Simulation summary

CsN2P [Fd-3m] by DFT-PBEsol → me* 0.42 m0
SnHgSe2 (tin mercury selenide) [P6_3mc] by vdW-DF2 → me* 1.20 m0
Sr5MgO6 [C2/m] by DFT-PBEsol (remark: doubtful) → me* 0.53 m0
AgBaNaSnTe4 [I-4] by TASK → me* 0.75 m0
ordered BeZnTe1.5S0.5 [Cm] by DFT-r2SCAN → me* 0.26 m0
BaBiCaO6Ta [R3] by r²SCAN+D3(BJ) (remark: doubtful) → me* 1.13 m0
AlIn2GaO6 [P-6m2] by vdW-DF3-opt1 → me* 0.23 m0
ordered Li0.5Na0.5AgI2 [I-42m] by MS-B86bl → me* 0.30 m0
B1 barium telluride, at 2 GPa by DFT-r2SCAN → me* 0.36 m0
ordered WSe0.5STe0.5 [P1] by r²SCAN+D3(BJ) → me* 0.52 m0
AgLa2LiO2Se2 [P-4m2] by DFT-r2SCAN → me* 0.33 m0
AlNbO4 [F-43m] by DFT-PBEsol → me* 2.28 m0
InAuZrCl6 (indium gold zirconium chloride) [P3m1] by DFT-r2SCAN → me* 0.71 m0
AlCoH2O4 [Cm] by r²SCAN+rVV10 (remark: doubtful) → me* 0.83 m0
Cs2O5SSe [P1] by DFT (LDA) (remark: doubtful) → me* 3.56 m0
Cu2CrInO4 (copper chromium indium oxide) [C2/m] by DFT-r2SCAN (remark: not the ground state) → me* 0.59 m0
SrThF6 [Fm-3m] by optB86b-vdW → me* 0.67 m0
BeCu2SSe3Sn [P1] by PBEsol+D3(BJ) (remark: doubtful: the gap is so narrow that the bands may be inverted) → me* 0.06 m0
AlB2Ga2P5 [Cm] by MS-PBEl → me* 0.37 m0
GaGeNaS3Se [P1] by DFT-PBEsol → me* 0.39 m0
Sr2RuH6 (strontium ruthenium hydride) [Fm-3m] by DFT (LDA) → me* 0.68 m0
Ba3S2Se [P-3m1] by AM05 → me* 0.40 m0
Na2CuRhCl6 (sodium copper rhodium chloride) [R3] by DFT-r2SCAN → me* 1.95 m0
Mg2CdP2 (magnesium cadmium phosphide) [P3m1] by DFT-r2SCAN → me* 0.25 m0